Simulation summary

Formula	Case	Method	Remark	Core-level C 1s binding energy (from the vacuum level of the adsorbate-free surface, calibrated to one measured line) [eV]
dried a-SiO2 with strained, exposed Si atoms and 1.4 free OH groups per nm²	C atom (in C6H16HfN2; bonded to 3 H and N; C-N 1.44 Å) of reacted Hf(NEtMe)4 (split into C6H16HfN2 (on O and Si) and 2 × C3H8N (on Si)), adsorption density 0.69 nm⁻²	r²SCAN ΔSCF on r²SCAN+rVV10 geometries	its lab check passed, but had no case like this; one small patch, and a learned potential made the glass; the surface is metastable, as it has a lower form; other products may be lower	291.27